Calculated properties

HSE06 gives a two-dimensional structure of MoSTe (2L, parallel, top-layer Te over bottom-layer S) (remark: doubtful) a CBM depth below vacuum of 5.91 eV. HSE06 gives a two-dimensional structure of ordered In0.5Ga0.5Se (remark: doubtful) a CBM depth below vacuum of 3.91 eV.